{"compound": "C", "space_group": "Fd-3m", "system": "B on C's site next to S on C's site, charge 0, spin 1/2, about Cs symmetry, nucleus: C with 3 C at 1.51 to 1.54 Å and 1 S at 1.76 Å, 1.76 Å from the atom with the most spin", "method": "hybrid DFT (HSE06)", "principal ¹³C hyperfine value (smallest in size) [MHz]": 109, "principal ¹³C hyperfine value (middle in size) [MHz]": 109, "principal ¹³C hyperfine value (largest in size) [MHz]": 128, "core-polarization part of the isotropic ¹³C hyperfine coupling [MHz]": -4.63}
{"compound": "4H-CSi", "system": "vanadium substitutional on Si complexed with a S substitutional on C, 4H polytype, charge +1, spin 1, on the quasi-cubic site of C and the quasi-cubic site of Si, about C3v symmetry, nucleus: C with 4 Si at 1.93 to 1.95 Å and 1 V at 2.48 Å, 2.48 Å from the atom with the most spin", "method": "hybrid DFT (HSE06)", "principal ¹³C hyperfine value (smallest in size) [MHz]": -2.34, "principal ¹³C hyperfine value (middle in size) [MHz]": -3.20, "principal ¹³C hyperfine value (largest in size) [MHz]": -3.20, "core-polarization part of the isotropic ¹³C hyperfine coupling [MHz]": -0.64}